At the rev-vdW-DF2 level, cobalt cluster (n = 3) on a bare AlN(10-10) substrate (most favorable adsorption geometry found, cluster unreacted with the surface) (remark: the same calculation in r2SCAN+rVV10 missed its lab check) shows an island binding energy per atom with respect to well-separated adatoms (> 0 if bound) of 0.84 eV, an energy required to detach a single atom from the cluster onto the bare surface as an isolated adatom of 1.62 eV, an E_form per atom (vs. bulk metal) of 1.53 eV and a per-atom atomization energy of the supported cluster, to free atoms and the bare surface of 3.64 eV. According to rev-vdW-DF2, the In_6 cluster supported on bare rutile TiO2(110) (most favorable adsorption geometry found, cluster unreacted with the surface) (remark: the same calculation in r2SCAN+rVV10 missed its lab check; a larger cell may hold a lower, longer shape; a cluster fell apart in this method; depends on the slab's thickness; the flat form isn't level) has an island binding energy per atom with respect to well-separated adatoms (> 0 if bound) of -0.53 eV, an energy required to detach a single atom from the cluster onto the bare surface as an isolated adatom of -0.85 eV and a per-atom atomization energy of the supported cluster, to free atoms and the bare surface of 2.15 eV. According to r2SCAN+rVV10, a 3-atom rhodium cluster supported on monolayer PtSe2 in the 1T phase (most favorable adsorption geometry found, cluster unreacted with the surface) (remark: this method missed its lab check; rests on an intact structure that is metastable against reacting with the surface; the flat form isn't level) has an island binding energy per atom with respect to well-separated adatoms (> 0 if bound) of 0.39 eV. According to rev-vdW-DF2, 5-atom Zn cluster on α-cristobalite SiO2(101) with 4.9 F per 100 Å² (most favorable adsorption geometry found, cluster unreacted with the surface) (remark: the same calculation in r2SCAN+rVV10 missed its lab check; a larger cell may hold a lower, longer shape) has an island binding energy per atom with respect to well-separated adatoms (> 0 if bound) of 0.12 eV, an energy required to detach a single atom from the cluster onto the bare surface as an isolated adatom of 0.13 eV, an E_form per atom (vs. bulk metal) of 0.87 eV, a per-atom atomization energy of the supported cluster, to free atoms and the bare surface of 0.24 eV and a ΔE of fission into supported clusters of size 3 and 2 of 0.53 eV. At the HSE06+D3(BJ)//r2SCAN+rVV10 level, an adsorbed Rh_2 cluster on clean Si0.5Ge0.5(100) with buckled p(2×2) dimer rows (energetically lowest form found, including reactive binding to the surface) (remark: the same calculation in r2SCAN+rVV10 missed its lab check; an atom lies within the surface; the lowest form lies wholly beneath the top layer; it reacts with the surface, and a lower structure may well be missing) shows an island binding energy per atom with respect to well-separated adatoms (> 0 if bound) of 0.43 eV. At the PBEsol level, cluster of 2 Re atoms on Ir(111) (most favorable adsorption geometry found, cluster unreacted with the surface) (remark: the same calculation in r2SCAN+rVV10 missed its lab check) shows an island binding energy per atom with respect to well-separated adatoms (> 0 if bound) of 0.36 eV, an energy required to detach a single atom from the cluster onto the bare surface as an isolated adatom of 0.73 eV, an E_form per atom (vs. bulk metal) of 2.11 eV and a per-atom atomization energy of the supported cluster, to free atoms and the bare surface of 6.67 eV. According to PBEsol, a 2-atom Re cluster on Si(111), with one CH3 on each top Si atom (lowest form found, unreacted with the surface) (remark: the same calculation in r2SCAN+rVV10 missed its lab check; rests on an intact structure that is metastable against reacting with the surface; a cluster reacted with the surface in this method) has an island binding energy per atom with respect to well-separated adatoms (> 0 if bound) of 2.41 eV, an energy required to detach a single atom from the cluster onto the bare surface as an isolated adatom of 4.83 eV, an E_form per atom (vs. bulk metal) of 6.30 eV and a per-atom atomization energy of the supported cluster, to free atoms and the bare surface of 2.49 eV. At the rev-vdW-DF2 level, a 6-atom Nb cluster on β-Si3N4(10-10) with 4.5 NH2 and 4.5 NH per nm² (lowest form found, unreacted with the surface) (remark: the same calculation in r2SCAN+rVV10 missed its lab check; rests on an intact structure that is metastable against reacting with the surface) shows an island binding energy per atom with respect to well-separated adatoms (> 0 if bound) of 3.22 eV, an energy required to detach a single atom from the cluster onto the bare surface as an isolated adatom of 4.26 eV, an E_form per atom (vs. bulk metal) of 2.30 eV, a ΔE of fission into supported clusters of size 4 and 2 of 4.90 eV and a ΔE of fission into supported clusters of size 3 and 3 of 4.56 eV.